{"compound": "In2GaAl5N8", "space_group": "Cm", "system": "neutral Ga interstitial, 32-atom cell", "method": "DFT (PBEsol)", "remark": "doubtful", "net spin moment of the cell [μB]": 0.326, "largest spin moment on one atom [μB]": 0.023}
{"compound": "gold gallium sulfide AuGaS2", "space_group": "R-3m", "system": "Br(S) center, 12.5% Br-doped", "method": "DFT-LDA", "calculated gap between filled and empty levels [eV]": 0.000}
{"compound": "Cd8Se3Te5", "space_group": "Cm", "system": "neutral Te vacancy (site 1 of 3), 32-atom cell, from the pure elements", "method": "optB88-vdW", "remark": "doubtful: it includes the strain energy of another functional's geometry", "defect formation energy [eV]": 1.96}
{"compound": "NiAs-type SnCu", "space_group": "P63/mmc, hexagonal", "system": "Re atom occupying a Sn lattice site, 1 out of 16", "method": "mBEEF", "remark": "doubtful: it includes the strain energy of another functional's geometry", "substitution energy [eV]": 3.94}
{"compound": "AgIn4", "space_group": "I4/m", "system": "(110) surface, 9.8 Å film", "method": "DFT (r2SCAN)", "remark": "doubtful: the cells may differ in a second way, such as a distortion that only some of them made, so their differences needn't come from the stated change", "work function [eV]": 3.92}
{"compound": "barium strontium platinum silicide BaSrPtSi", "system": "(11-20) surface slab, roughly 11 angstroms thick, using the ordered phase's crystallographic axes", "method": "hybrid DFT (HSE06)", "density of states within about 0.2 eV of the Fermi level [states/eV per atom]": 0.605}
{"compound": "TlKCl2", "space_group": "P4/mmm, no. 123", "system": "substitutional Rb impurity at the K site, on 1 of 8 sublattice sites", "method": "mBEEF", "substitution energy [eV]": -0.05}
{"compound": "strontium indium phosphide SrInP", "space_group": "P4/nmm", "system": "(100) surface, 6.4 Å thick layer", "method": "hybrid DFT (HSE06)", "work function [eV]": 3.70}
{"compound": "Cu3Si (tricopper silicide)", "space_group": "P6_3/mmc", "system": "(0001) surface, 8.1 Å thick layer", "method": "HSEsol", "remark": "doubtful", "work function [eV]": 4.84}
{"compound": "yttrium scandium zirconium antimonide YSc2ZrSb2", "space_group": "I4mm", "system": "(100) surface, 8.3 Å thick layer", "method": "r2SCAN+SOC", "work function [eV]": 3.44}
{"compound": "V3Mo2", "space_group": "R-3m", "system": "(11-20) surface, 4.2 Å film", "method": "HISS", "calculated band gap [eV]": 0.00}
{"compound": "aluminum vanadium oxide Al2VO5", "space_group": "Cmcm", "method": "r2SCAN+D3(BJ)-ATM", "largest spin moment on one atom [μB]": 0.844}